Simulation summary

crystal & case & method & remark & energy of the activated complex relative to the free gas and the bare glass [eV] \\
\hline
Si$_{30}$B$_8$O$_{72}$ glass (a borosilicate with cation ratio B:Si = 4:15) & reaction B-O + H2 → B-H + H-O of one molecule with one B-O bond, lowest found in a search over such bonds & r2SCAN on r2SCAN+rVV10 geometries & barely checked against measurements; the glass is a bond-switching model; probably about 0.2 eV too low, to judge by coupled cluster on molecules & 1.87 \\
amorphous WO3 & reaction W-O + HBr → W-Br + H-O of one molecule with one W-O bond, lowest found in a search over such bonds & r2SCAN+rVV10 & barely checked against measurements; a learned potential made the glass; its cells are open ones, with large voids; probably about 0.2 eV too low, to judge by coupled cluster on molecules; the search is unsure in glasses with a metal; the molecule may have easier ways to react; the attacked bond doesn't fully break & -0.23 \\